* In5RhMg2 (space group Cmcm): r2SCAN meta-GGA interband ε2 at 0.5 eV 100, interband ε2 at 0.75 eV 83, interband ε2 at 1 eV 63, interband ε2 at 1.25 eV 52, interband ε2 at 1.5 eV 45, interband ε2 at 2 eV 27
* AlRu2La2 (space group Cmce): r2SCAN meta-GGA interband ε2 at 0.5 eV 30, interband ε2 at 0.75 eV 33, interband ε2 at 1 eV 31, interband ε2 at 1.25 eV 27, interband ε2 at 1.5 eV 35, interband ε2 at 2 eV 27
* PtYGe (space group P-6m2): r2SCAN meta-GGA interband ε2 at 3 eV 6.8, interband ε2 at 5 eV 8.7
* ordered SnSb0.5As0.5 (space group R3m): r2SCAN+rVV10 interband ε2 at 3 eV 15, interband ε2 at 5 eV 4.8
* ZnRuLa4 (space group F-43m): r2SCAN meta-GGA interband ε2 at 3 eV 13, interband ε2 at 5 eV 5.7
* AlNi2La6 (space group Immm): r2SCAN meta-GGA interband ε2 at 0.5 eV 86, interband ε2 at 0.75 eV 64, interband ε2 at 1 eV 48, interband ε2 at 1.25 eV 36, interband ε2 at 1.5 eV 30, interband ε2 at 2 eV 21
* SnPt2CaSi (space group P4/nmm): r2SCAN meta-GGA interband ε2 at 3 eV 5.8, interband ε2 at 5 eV 7.4
* Ta3VMo8 (space group Immm): r2SCAN meta-GGA interband ε2 at 0.5 eV 45, interband ε2 at 0.75 eV 47, interband ε2 at 1 eV 45, interband ε2 at 1.25 eV 38, interband ε2 at 1.5 eV 31, interband ε2 at 2 eV 25
* SnPd2SrP (space group P4/nmm): r2SCAN meta-GGA interband ε2 at 3 eV 3.8, interband ε2 at 5 eV 6.5
* MoV5 (space group P-3m1): r2SCAN meta-GGA interband ε2 at 0.5 eV 155, interband ε2 at 0.75 eV 96, interband ε2 at 1 eV 47, interband ε2 at 1.25 eV 30, interband ε2 at 1.5 eV 27, interband ε2 at 2 eV 24
* Al2SrBa2Si2 (space group Immm): r2SCAN meta-GGA interband ε2 at 3 eV 13, interband ε2 at 5 eV 6.4
* GaPtScGe (space group C2/m): r2SCAN meta-GGA interband ε2 at 3 eV 17, interband ε2 at 5 eV 10
* Mg3Gd (space group Fm-3m): r2SCAN meta-GGA interband ε2 at 0.5 eV 38, interband ε2 at 0.75 eV 30, interband ε2 at 1 eV 32, interband ε2 at 1.25 eV 41, interband ε2 at 1.5 eV 28, interband ε2 at 2 eV 23
* Zn3Ag2Rh (space group Cmmm): r2SCAN meta-GGA interband ε2 at 3 eV 10, interband ε2 at 5 eV 5.9
* LaYMg2 (space group P4/mmm): r2SCAN meta-GGA interband ε2 at 0.5 eV 46, interband ε2 at 0.75 eV 31, interband ε2 at 1 eV 34, interband ε2 at 1.25 eV 30, interband ε2 at 1.5 eV 24, interband ε2 at 2 eV 18